Calculated properties

MgBeBN (P-3m1), spin-orbit: if heavy | phonons alone in r2SCAN, at 300 K | phonon-limited electrical resistivity at 300 K 45.27 μΩ-cm | electron mean free path λ at 300 K (r2SCAN, with any SOC correction) 10.3 nm
Be3Co4Si (Im-3m), spin-orbit: if heavy | phonons alone in r2SCAN, at 300 K | phonon-limited electrical resistivity at 300 K 4.00 μΩ-cm | electron mean free path λ at 300 K (r2SCAN, with any SOC correction) 24.4 nm
L12 GaFe3 (Pm-3m) | phonons alone in PBEsol, with the spins held in order, at 300 K | phonon-limited electrical resistivity at 300 K 21.61 μΩ-cm | electron MFP for e-ph scattering ℓ_e-ph(300 K) 10.7 nm
CdLu3O (Pm-3m), spin-orbit: if heavy | the Boltzmann equation for a metal (on r2SCAN's electron-phonon coupling, with PBEsol's spin-orbit correction) | phonon-limited electrical resistivity at 300 K 27.79 μΩ-cm | ρ_ph(300 K) along the best-conducting direction (r2SCAN, SOC-corrected where applicable) 27.79 μΩ-cm | resistivity along the most resistive direction divided by that along the least resistive (r²SCAN, any spin-orbit correction included) 1.00 | electron mean free path λ at 300 K (r2SCAN, with any SOC correction) 8.8 nm | r2SCAN Drude scattering time τ of electrons at 300 K, including any SOC correction 16.8 fs | electrical resistivity of a square nanowire 8 nm wide at 300 K (r2SCAN, with any SOC correction) 44.4 μΩ-cm
PtNi8 (Immm) | phonons alone in PBEsol, with the spins held in order, at 300 K | phonon-limited electrical resistivity at 300 K 2.89 μΩ-cm | electron MFP for e-ph scattering ℓ_e-ph(300 K) 47.2 nm
IrRhP (F-43m), spin-orbit: if heavy | the Boltzmann equation for a metal (on r2SCAN's electron-phonon coupling, with PBEsol's spin-orbit correction) | phonon-limited electrical resistivity at 300 K 4.23 μΩ-cm | ρ_ph(300 K) along the best-conducting direction (r2SCAN, SOC-corrected where applicable) 4.23 μΩ-cm | resistivity along the most resistive direction divided by that along the least resistive (r²SCAN, any spin-orbit correction included) 1.00 | electron mean free path λ at 300 K (r2SCAN, with any SOC correction) 23.1 nm | r2SCAN Drude scattering time τ of electrons at 300 K, including any SOC correction 22.8 fs | electrical resistivity of a square nanowire 8 nm wide at 300 K (r2SCAN, with any SOC correction) 15.6 μΩ-cm
Fe3Ge (Pm-3m) | phonons alone in PBEsol, with the spins held in order, at 300 K | phonon-limited electrical resistivity at 300 K 23.71 μΩ-cm | electron MFP for e-ph scattering ℓ_e-ph(300 K) 12.9 nm
MgCu2Sn (P63/mmc), spin-orbit: if heavy | the Boltzmann equation for a metal (on r2SCAN's electron-phonon coupling, with PBEsol's spin-orbit correction) | phonon-limited electrical resistivity at 300 K 12.72 μΩ-cm | ρ_ph(300 K) along the best-conducting direction (r2SCAN, SOC-corrected where applicable) 9.52 μΩ-cm | resistivity along the most resistive direction divided by that along the least resistive (r²SCAN, any spin-orbit correction included) 1.61 | electron mean free path λ at 300 K (r2SCAN, with any SOC correction) 17.1 nm | r2SCAN Drude scattering time τ of electrons at 300 K, including any SOC correction 14.9 fs | electrical resistivity of a square nanowire 8 nm wide at 300 K (r2SCAN, with any SOC correction) 25.5 μΩ-cm
CoMnGe (Pnma) | phonons alone in PBEsol, with the spins held in order, at 300 K | phonon-limited electrical resistivity at 300 K 33.85 μΩ-cm | electron MFP for e-ph scattering ℓ_e-ph(300 K) 10.0 nm
CoFeGd (Imma) | phonons alone in PBEsol, with the spins held in order, at 300 K | phonon-limited electrical resistivity at 300 K 35.63 μΩ-cm | electron MFP for e-ph scattering ℓ_e-ph(300 K) 5.7 nm
NiCo2 (Cmcm) | phonons alone in PBEsol, with the spins held in order, at 300 K | phonon-limited electrical resistivity at 300 K 2.45 μΩ-cm | electron MFP for e-ph scattering ℓ_e-ph(300 K) 64.3 nm
Li8NiPd3Si4 (P-43m), spin-orbit: if heavy | phonons alone in r2SCAN, at 300 K | phonon-limited electrical resistivity at 300 K 12.70 μΩ-cm | electron mean free path λ at 300 K (r2SCAN, with any SOC correction) 8.1 nm
Zr2B2N (R-3m), spin-orbit: if heavy | phonons alone in r2SCAN, at 300 K | phonon-limited electrical resistivity at 300 K 12.56 μΩ-cm | electron mean free path λ at 300 K (r2SCAN, with any SOC correction) 10.1 nm
PtCo (I41/amd) | phonons alone in PBEsol, with the spins held in order, at 300 K | phonon-limited electrical resistivity at 300 K 6.04 μΩ-cm | electron MFP for e-ph scattering ℓ_e-ph(300 K) 27.0 nm [experiment: PtCo (P4/mmm): resistivity = 28 μΩ cm (equiatomic permanent-magnet alloy)]
gamma-molybdenum monocarbide (P-6m2), spin-orbit: if heavy | phonons alone in r2SCAN, at 300 K | phonon-limited electrical resistivity at 300 K 8.44 μΩ-cm | electron mean free path λ at 300 K (r2SCAN, with any SOC correction) 22.5 nm [experiment: MoC (hexagonal): resistivity = 50 μΩ cm]
Cu2Ni2MnGd (Cmmm) | phonons alone in PBEsol, with the spins held in order, at 300 K | phonon-limited electrical resistivity at 300 K 14.70 μΩ-cm | electron MFP for e-ph scattering ℓ_e-ph(300 K) 14.7 nm
Ti2ScB6 (P6/mmm), spin-orbit: if heavy | phonons alone in r2SCAN, at 300 K | phonon-limited electrical resistivity at 300 K 6.77 μΩ-cm | electron mean free path λ at 300 K (r2SCAN, with any SOC correction) 20.9 nm
ruthenium monosilicide (Pnma), spin-orbit: if heavy | phonons alone in r2SCAN, at 300 K | phonon-limited electrical resistivity at 300 K 35.54 μΩ-cm | electron mean free path λ at 300 K (r2SCAN, with any SOC correction) 4.2 nm
niobium subnitride (Pnnm), spin-orbit: if heavy | phonons alone in r2SCAN, at 300 K | phonon-limited electrical resistivity at 300 K 21.79 μΩ-cm | electron mean free path λ at 300 K (r2SCAN, with any SOC correction) 5.1 nm [experiment: Nb2N (phase not stated): resistivity = 142 μΩ cm (293 K)]
Nb2CH (P3m1), spin-orbit: if heavy | phonons alone in r2SCAN, at 300 K | phonon-limited electrical resistivity at 300 K 10.90 μΩ-cm | electron mean free path λ at 300 K (r2SCAN, with any SOC correction) 11.1 nm
Sc6C2O2N (C2/m), spin-orbit: if heavy | phonons alone in r2SCAN, at 300 K | phonon-limited electrical resistivity at 300 K 23.58 μΩ-cm | electron mean free path λ at 300 K (r2SCAN, with any SOC correction) 12.0 nm
ε1-tricopper germanide, spin-orbit: if heavy | phonons alone in r2SCAN, at 300 K | phonon-limited electrical resistivity at 300 K 7.44 μΩ-cm | electron mean free path λ at 300 K (r2SCAN, with any SOC correction) 13.2 nm
Zr2CH2 (P-3m1), spin-orbit: if heavy | phonons alone in r2SCAN, at 300 K | phonon-limited electrical resistivity at 300 K 8.04 μΩ-cm | electron mean free path λ at 300 K (r2SCAN, with any SOC correction) 26.6 nm
LaLuTe2 (R-3m), spin-orbit: if heavy | the Boltzmann equation for a metal (on r2SCAN's electron-phonon coupling, with PBEsol's spin-orbit correction) | phonon-limited electrical resistivity at 300 K 39.72 μΩ-cm | ρ_ph(300 K) along the best-conducting direction (r2SCAN, SOC-corrected where applicable) 38.52 μΩ-cm | resistivity along the most resistive direction divided by that along the least resistive (r²SCAN, any spin-orbit correction included) 1.05 | electron mean free path λ at 300 K (r2SCAN, with any SOC correction) 4.5 nm | r2SCAN Drude scattering time τ of electrons at 300 K, including any SOC correction 6.2 fs | electrical resistivity of a square nanowire 8 nm wide at 300 K (r2SCAN, with any SOC correction) 62.2 μΩ-cm
cubic Laves phase Be2Cu, spin-orbit: if heavy | phonons alone in r2SCAN, at 300 K | phonon-limited electrical resistivity at 300 K 4.78 μΩ-cm | electron mean free path λ at 300 K (r2SCAN, with any SOC correction) 30.6 nm
PtNiFe (P3112) | phonons alone in PBEsol, with the spins held in order, at 300 K | phonon-limited electrical resistivity at 300 K 4.44 μΩ-cm | electron MFP for e-ph scattering ℓ_e-ph(300 K) 43.5 nm
Hf4B2BiS (P-6m2), spin-orbit: if heavy | the Boltzmann equation for a metal (on r2SCAN's electron-phonon coupling, with PBEsol's spin-orbit correction) | phonon-limited electrical resistivity at 300 K 33.12 μΩ-cm | ρ_ph(300 K) along the best-conducting direction (r2SCAN, SOC-corrected where applicable) 25.23 μΩ-cm | resistivity along the most resistive direction divided by that along the least resistive (r²SCAN, any spin-orbit correction included) 3.51 | electron mean free path λ at 300 K (r2SCAN, with any SOC correction) 7.1 nm | r2SCAN Drude scattering time τ of electrons at 300 K, including any SOC correction 13.2 fs | electrical resistivity of a square nanowire 8 nm wide at 300 K (r2SCAN, with any SOC correction) 39.7 μΩ-cm
Ir2AlO6 (P42/mnm), spin-orbit: if heavy | the Boltzmann equation for a metal (on r2SCAN's electron-phonon coupling, with PBEsol's spin-orbit correction) | phonon-limited electrical resistivity at 300 K 48.73 μΩ-cm | ρ_ph(300 K) along the best-conducting direction (r2SCAN, SOC-corrected where applicable) 39.65 μΩ-cm | resistivity along the most resistive direction divided by that along the least resistive (r²SCAN, any spin-orbit correction included) 2.27 | electron mean free path λ at 300 K (r2SCAN, with any SOC correction) 6.6 nm | r2SCAN Drude scattering time τ of electrons at 300 K, including any SOC correction 31.4 fs | electrical resistivity of a square nanowire 8 nm wide at 300 K (r2SCAN, with any SOC correction) 61.1 μΩ-cm
AuMn (P4/mmm) | phonons alone in PBEsol, with the spins held in order, at 300 K | phonon-limited electrical resistivity at 300 K 20.78 μΩ-cm | electron MFP for e-ph scattering ℓ_e-ph(300 K) 6.4 nm
InZr2C (R-3m), spin-orbit: if heavy | phonons alone in r2SCAN, at 300 K | phonon-limited electrical resistivity at 300 K 15.63 μΩ-cm | electron mean free path λ at 300 K (r2SCAN, with any SOC correction) 13.2 nm
LaBe2N2 (P4/mbm), spin-orbit: if heavy | phonons alone in r2SCAN, at 300 K | phonon-limited electrical resistivity at 300 K 51.99 μΩ-cm | electron mean free path λ at 300 K (r2SCAN, with any SOC correction) 3.4 nm
Ni2Fe (Cmmm) | phonons alone in PBEsol, with the spins held in order, at 300 K | phonon-limited electrical resistivity at 300 K 2.28 μΩ-cm | electron MFP for e-ph scattering ℓ_e-ph(300 K) 64.5 nm